Formula & Space group & Method & Theoretical energy gap [eV] \\
\hline
NiK₂Cl₆ & #166 & DFT-HSE06 & 1.67 \\